Calculated properties

formula & space group & functional & near-Fermi-level density of states (DOS, window half-width ≈ 0.4 eV) [states/eV per atom] \\
\hline
TaSn$_3$Te$_8$ & P$\bar{3}$m1, No. 164 & HSE06+D3(BJ) & 0.325 \\